Simulation summary

| compound | space group | system | method | remark | result |
|---|---|---|---|---|---|
| LuCuS2 | P3m1 | electrons | r2SCAN + spin-orbit coupling | - | thermoelectric power at 600 K and a carrier density of 1e+18 cm⁻³ -712 μV K⁻¹; thermoelectric power at 600 K and a carrier density of 1e+19 cm⁻³ -514 μV K⁻¹; thermoelectric power at 600 K and a carrier density of 1e+20 cm⁻³ -320 μV K⁻¹; thermoelectric power at 600 K and a carrier density of 1e+21 cm⁻³ -145 μV K⁻¹ |
| spinel magnesium scandium selenide | - | holes | r2SCAN + spin-orbit coupling | - | thermoelectric power at 600 K and a carrier density of 1e+18 cm⁻³ 606 μV K⁻¹; thermoelectric power at 600 K and a carrier density of 1e+19 cm⁻³ 408 μV K⁻¹; thermoelectric power at 600 K and a carrier density of 1e+20 cm⁻³ 219 μV K⁻¹; thermoelectric power at 600 K and a carrier density of 1e+21 cm⁻³ 79 μV K⁻¹ |
| rhombohedral Y6MoO12 | #148 | holes | r2SCAN + spin-orbit coupling | - | thermoelectric power at 600 K and a carrier density of 1e+18 cm⁻³ 823 μV K⁻¹; thermoelectric power at 600 K and a carrier density of 1e+19 cm⁻³ 624 μV K⁻¹; thermoelectric power at 600 K and a carrier density of 1e+20 cm⁻³ 426 μV K⁻¹; thermoelectric power at 600 K and a carrier density of 1e+21 cm⁻³ 227 μV K⁻¹ |
| orthorhombic Sr2Pb | #62 | holes | HSE06 + spin-orbit coupling | - | thermoelectric power at 600 K and a carrier density of 1e+18 cm⁻³ -66 μV K⁻¹; thermoelectric power at 600 K and a carrier density of 1e+19 cm⁻³ 223 μV K⁻¹; thermoelectric power at 600 K and a carrier density of 1e+20 cm⁻³ 143 μV K⁻¹; thermoelectric power at 600 K and a carrier density of 1e+21 cm⁻³ 39 μV K⁻¹ |
| Ga7BN8 | Cm | holes | r2SCAN + spin-orbit coupling | - | thermoelectric power at 600 K and a carrier density of 1e+18 cm⁻³ 723 μV K⁻¹; thermoelectric power at 600 K and a carrier density of 1e+19 cm⁻³ 525 μV K⁻¹; thermoelectric power at 600 K and a carrier density of 1e+20 cm⁻³ 329 μV K⁻¹; thermoelectric power at 600 K and a carrier density of 1e+21 cm⁻³ 152 μV K⁻¹ |
| ilmenite magnesium metastannate | - | electrons | HSE06 + spin-orbit coupling | - | thermoelectric power at 600 K and a carrier density of 1e+18 cm⁻³ -436 μV K⁻¹; thermoelectric power at 600 K and a carrier density of 1e+19 cm⁻³ -243 μV K⁻¹; thermoelectric power at 600 K and a carrier density of 1e+20 cm⁻³ -88 μV K⁻¹ |
| λ-lanthanum orthoborate | - | electrons | r2SCAN + spin-orbit coupling | The electrons are so heavy that they may hop rather than move in bands, which the calculation assumes | thermoelectric power at 600 K and a carrier density of 1e+18 cm⁻³ -868 μV K⁻¹; thermoelectric power at 600 K and a carrier density of 1e+19 cm⁻³ -670 μV K⁻¹; thermoelectric power at 600 K and a carrier density of 1e+20 cm⁻³ -471 μV K⁻¹; thermoelectric power at 600 K and a carrier density of 1e+21 cm⁻³ -273 μV K⁻¹ |
| triclinic Mg2Ta2O7 | #2 | electrons | HSE06 + spin-orbit coupling | - | thermoelectric power at 600 K and a carrier density of 1e+18 cm⁻³ -715 μV K⁻¹; thermoelectric power at 600 K and a carrier density of 1e+19 cm⁻³ -518 μV K⁻¹; thermoelectric power at 600 K and a carrier density of 1e+20 cm⁻³ -324 μV K⁻¹; thermoelectric power at 600 K and a carrier density of 1e+21 cm⁻³ -152 μV K⁻¹ |
| orthorhombic IrAsSe | #29 | holes | HSE06 + spin-orbit coupling | - | thermoelectric power at 600 K and a carrier density of 1e+18 cm⁻³ 692 μV K⁻¹; thermoelectric power at 600 K and a carrier density of 1e+19 cm⁻³ 494 μV K⁻¹; thermoelectric power at 600 K and a carrier density of 1e+20 cm⁻³ 299 μV K⁻¹; thermoelectric power at 600 K and a carrier density of 1e+21 cm⁻³ 124 μV K⁻¹ |
| wurtzite cadmium(II) telluride | - | electrons | r2SCAN + spin-orbit coupling | - | thermoelectric power at 600 K and a carrier density of 1e+18 cm⁻³ -287 μV K⁻¹; thermoelectric power at 600 K and a carrier density of 1e+19 cm⁻³ -121 μV K⁻¹ |
| NaCl-type terbium(III) nitride | - | holes | HSE06 | - | thermoelectric power at 600 K and a carrier density of 1e+18 cm⁻³ 600 μV K⁻¹; thermoelectric power at 600 K and a carrier density of 1e+19 cm⁻³ 405 μV K⁻¹; thermoelectric power at 600 K and a carrier density of 1e+20 cm⁻³ 217 μV K⁻¹; thermoelectric power at 600 K and a carrier density of 1e+21 cm⁻³ 91 μV K⁻¹ |
| KBO2 | R-3c | electrons | r2SCAN + spin-orbit coupling | - | thermoelectric power at 600 K and a carrier density of 1e+18 cm⁻³ -516 μV K⁻¹; thermoelectric power at 600 K and a carrier density of 1e+19 cm⁻³ -320 μV K⁻¹; thermoelectric power at 600 K and a carrier density of 1e+20 cm⁻³ -141 μV K⁻¹ |
| monoclinic YSc5N6 | #12 | electrons | HSE06 + spin-orbit coupling | - | thermoelectric power at 600 K and a carrier density of 1e+18 cm⁻³ -544 μV K⁻¹; thermoelectric power at 600 K and a carrier density of 1e+19 cm⁻³ -347 μV K⁻¹; thermoelectric power at 600 K and a carrier density of 1e+20 cm⁻³ -163 μV K⁻¹; thermoelectric power at 600 K and a carrier density of 1e+21 cm⁻³ -46 μV K⁻¹ |
| orthorhombic CaRhIn4 | #51 | holes | r2SCAN + spin-orbit coupling | The undoped crystal's own electrons and holes change the coefficient by 10 μV/K or more up to 10²¹ per cm³ at 300 K, up to 10²¹ at 600 K and up to 10²¹ at 900 K, and the second set's often at heavier doping and lower temperature too. Those values, of which some even have their sign reversed, hang on the overlap, and on giving electrons and holes the same relaxation time. HSE06 gives these bands no gap | thermoelectric power at 600 K and a carrier density of 1e+18 cm⁻³ 1 μV K⁻¹; thermoelectric power at 600 K and a carrier density of 1e+19 cm⁻³ 1 μV K⁻¹; thermoelectric power at 600 K and a carrier density of 1e+20 cm⁻³ 1 μV K⁻¹; thermoelectric power at 600 K and a carrier density of 1e+21 cm⁻³ -1 μV K⁻¹ |
| tetragonal MgGaAlS4 | #82 | electrons | HSE06 + spin-orbit coupling | - | thermoelectric power at 600 K and a carrier density of 1e+18 cm⁻³ -443 μV K⁻¹; thermoelectric power at 600 K and a carrier density of 1e+19 cm⁻³ -252 μV K⁻¹; thermoelectric power at 600 K and a carrier density of 1e+20 cm⁻³ -115 μV K⁻¹; thermoelectric power at 600 K and a carrier density of 1e+21 cm⁻³ -91 μV K⁻¹ |
| cubic In4As3P | #215 | holes | r2SCAN + spin-orbit coupling | The undoped crystal's own electrons and holes change the coefficient by 10 μV/K or more up to 10¹⁸ per cm³ at 600 K and up to 10¹⁹ at 900 K, and the second set's often at heavier doping and lower temperature too. Those values, of which some even have their sign reversed, hang on the gap, and on giving electrons and holes the same relaxation time. r2SCAN usually makes a gap too narrow. HSE06 gives these bands a gap of 0.57 eV | thermoelectric power at 600 K and a carrier density of 1e+18 cm⁻³ 136 μV K⁻¹; thermoelectric power at 600 K and a carrier density of 1e+19 cm⁻³ 364 μV K⁻¹; thermoelectric power at 600 K and a carrier density of 1e+20 cm⁻³ 196 μV K⁻¹; thermoelectric power at 600 K and a carrier density of 1e+21 cm⁻³ 81 μV K⁻¹ |
| BaLaAgTe2S | Cmcm | electrons | r2SCAN + spin-orbit coupling | - | thermoelectric power at 600 K and a carrier density of 1e+18 cm⁻³ -517 μV K⁻¹; thermoelectric power at 600 K and a carrier density of 1e+19 cm⁻³ -321 μV K⁻¹; thermoelectric power at 600 K and a carrier density of 1e+20 cm⁻³ -143 μV K⁻¹; thermoelectric power at 600 K and a carrier density of 1e+21 cm⁻³ -43 μV K⁻¹ |
| microcline (KAlSi3O8) | - | electrons | r2SCAN + spin-orbit coupling | - | thermoelectric power at 600 K and a carrier density of 1e+18 cm⁻³ -496 μV K⁻¹; thermoelectric power at 600 K and a carrier density of 1e+19 cm⁻³ -300 μV K⁻¹; thermoelectric power at 600 K and a carrier density of 1e+20 cm⁻³ -125 μV K⁻¹ |
| cubic SrMgNiH4 | #198 | electrons | HSE06 + spin-orbit coupling | - | thermoelectric power at 600 K and a carrier density of 1e+18 cm⁻³ -766 μV K⁻¹; thermoelectric power at 600 K and a carrier density of 1e+19 cm⁻³ -568 μV K⁻¹; thermoelectric power at 600 K and a carrier density of 1e+20 cm⁻³ -370 μV K⁻¹; thermoelectric power at 600 K and a carrier density of 1e+21 cm⁻³ -174 μV K⁻¹ |
| orthorhombic MgB2C2 | #58 | holes | HSE06 + spin-orbit coupling | - | thermoelectric power at 600 K and a carrier density of 1e+18 cm⁻³ 599 μV K⁻¹; thermoelectric power at 600 K and a carrier density of 1e+19 cm⁻³ 402 μV K⁻¹; thermoelectric power at 600 K and a carrier density of 1e+20 cm⁻³ 217 μV K⁻¹; thermoelectric power at 600 K and a carrier density of 1e+21 cm⁻³ 98 μV K⁻¹ |
| orthorhombic AgPS | #62 | electrons | r2SCAN + spin-orbit coupling | The undoped crystal's own electrons and holes change the coefficient by 10 μV/K or more up to 10¹⁹ per cm³ at 600 K and up to 10²⁰ at 900 K, and the second set's often at heavier doping and lower temperature too. Those values hang on the gap, and on giving electrons and holes the same relaxation time. r2SCAN usually makes a gap too narrow. HSE06 gives these bands a gap of 0.89 eV | thermoelectric power at 600 K and a carrier density of 1e+18 cm⁻³ -145 μV K⁻¹; thermoelectric power at 600 K and a carrier density of 1e+19 cm⁻³ -389 μV K⁻¹; thermoelectric power at 600 K and a carrier density of 1e+20 cm⁻³ -261 μV K⁻¹; thermoelectric power at 600 K and a carrier density of 1e+21 cm⁻³ -73 μV K⁻¹ |
| rhombohedral stannic sulfide | #166 | holes | r2SCAN + spin-orbit coupling | - | thermoelectric power at 600 K and a carrier density of 1e+18 cm⁻³ 764 μV K⁻¹; thermoelectric power at 600 K and a carrier density of 1e+19 cm⁻³ 566 μV K⁻¹; thermoelectric power at 600 K and a carrier density of 1e+20 cm⁻³ 368 μV K⁻¹; thermoelectric power at 600 K and a carrier density of 1e+21 cm⁻³ 183 μV K⁻¹ |
| Sr2La2O5 | Cmce | electrons | r2SCAN + spin-orbit coupling | - | thermoelectric power at 600 K and a carrier density of 1e+18 cm⁻³ -645 μV K⁻¹; thermoelectric power at 600 K and a carrier density of 1e+19 cm⁻³ -447 μV K⁻¹; thermoelectric power at 600 K and a carrier density of 1e+20 cm⁻³ -253 μV K⁻¹; thermoelectric power at 600 K and a carrier density of 1e+21 cm⁻³ -81 μV K⁻¹ |
| orthorhombic ScNbCo2Bi2 | #31 | electrons | HSE06 + spin-orbit coupling | - | thermoelectric power at 600 K and a carrier density of 1e+18 cm⁻³ -706 μV K⁻¹; thermoelectric power at 600 K and a carrier density of 1e+19 cm⁻³ -508 μV K⁻¹; thermoelectric power at 600 K and a carrier density of 1e+20 cm⁻³ -311 μV K⁻¹; thermoelectric power at 600 K and a carrier density of 1e+21 cm⁻³ -130 μV K⁻¹ |
| orthorhombic calcium titanium trioxide | #63 | electrons | HSE06 + spin-orbit coupling | - | thermoelectric power at 600 K and a carrier density of 1e+18 cm⁻³ -680 μV K⁻¹; thermoelectric power at 600 K and a carrier density of 1e+19 cm⁻³ -483 μV K⁻¹; thermoelectric power at 600 K and a carrier density of 1e+20 cm⁻³ -291 μV K⁻¹; thermoelectric power at 600 K and a carrier density of 1e+21 cm⁻³ -130 μV K⁻¹ |
| NaZnP | P4/nmm | holes | HSE06 + spin-orbit coupling | - | thermoelectric power at 600 K and a carrier density of 1e+18 cm⁻³ 673 μV K⁻¹; thermoelectric power at 600 K and a carrier density of 1e+19 cm⁻³ 475 μV K⁻¹; thermoelectric power at 600 K and a carrier density of 1e+20 cm⁻³ 281 μV K⁻¹; thermoelectric power at 600 K and a carrier density of 1e+21 cm⁻³ 109 μV K⁻¹ |
| triclinic NbSbF10 | #2 | electrons | HSE06 + spin-orbit coupling | The electrons are so heavy that they may hop rather than move in bands, which the calculation assumes | thermoelectric power at 600 K and a carrier density of 1e+18 cm⁻³ -789 μV K⁻¹; thermoelectric power at 600 K and a carrier density of 1e+19 cm⁻³ -591 μV K⁻¹; thermoelectric power at 600 K and a carrier density of 1e+20 cm⁻³ -392 μV K⁻¹; thermoelectric power at 600 K and a carrier density of 1e+21 cm⁻³ -188 μV K⁻¹ |
| tetragonal Ba2InO3F | #129 | electrons | HSE06 + spin-orbit coupling | - | thermoelectric power at 600 K and a carrier density of 1e+18 cm⁻³ -468 μV K⁻¹; thermoelectric power at 600 K and a carrier density of 1e+19 cm⁻³ -273 μV K⁻¹; thermoelectric power at 600 K and a carrier density of 1e+20 cm⁻³ -111 μV K⁻¹ |
| orthorhombic AgInSeS | #24 | electrons | HSE06 + spin-orbit coupling | - | thermoelectric power at 600 K and a carrier density of 1e+18 cm⁻³ -331 μV K⁻¹; thermoelectric power at 600 K and a carrier density of 1e+19 cm⁻³ -152 μV K⁻¹; thermoelectric power at 600 K and a carrier density of 1e+20 cm⁻³ -48 μV K⁻¹ |
| triclinic BiMgO(AsO4) | #2 | holes | r2SCAN + spin-orbit coupling | - | thermoelectric power at 600 K and a carrier density of 1e+18 cm⁻³ 724 μV K⁻¹; thermoelectric power at 600 K and a carrier density of 1e+19 cm⁻³ 526 μV K⁻¹; thermoelectric power at 600 K and a carrier density of 1e+20 cm⁻³ 329 μV K⁻¹; thermoelectric power at 600 K and a carrier density of 1e+21 cm⁻³ 140 μV K⁻¹ |
| monoclinic zinc tungsten oxide | #15 | holes | HSE06 + spin-orbit coupling | - | thermoelectric power at 600 K and a carrier density of 1e+18 cm⁻³ 726 μV K⁻¹; thermoelectric power at 600 K and a carrier density of 1e+19 cm⁻³ 528 μV K⁻¹; thermoelectric power at 600 K and a carrier density of 1e+20 cm⁻³ 332 μV K⁻¹; thermoelectric power at 600 K and a carrier density of 1e+21 cm⁻³ 151 μV K⁻¹ |
| SnP4 | P21/c | holes | r2SCAN + spin-orbit coupling | The undoped crystal's own electrons and holes change the coefficient by 10 μV/K or more up to 10²⁰ per cm³ at 300 K, up to 10²⁰ at 600 K and up to 10²¹ at 900 K, and the second set's often at heavier doping and lower temperature too. Those values, of which some even have their sign reversed, hang on the overlap, and on giving electrons and holes the same relaxation time. r2SCAN can close a real gap. HSE06 gives these bands no gap | thermoelectric power at 600 K and a carrier density of 1e+18 cm⁻³ -20 μV K⁻¹; thermoelectric power at 600 K and a carrier density of 1e+19 cm⁻³ -19 μV K⁻¹; thermoelectric power at 600 K and a carrier density of 1e+20 cm⁻³ -10 μV K⁻¹; thermoelectric power at 600 K and a carrier density of 1e+21 cm⁻³ 47 μV K⁻¹ |